Calculated properties

compound; case; method; remark; spin population summed over all Al atoms [electrons]; spin population summed over all C atoms [electrons]; spin population summed over all Hf atoms [electrons]; spin population summed over all O atoms [electrons]
sapphire (alumina); Hf–C complex (Hf_{Al}–C_{Al}), q = +1, S = 1/2, approximately C3 symmetry; hybrid DFT (HSE06); this charge is never the stable one; 0.04; 0.68; 0.00; 0.28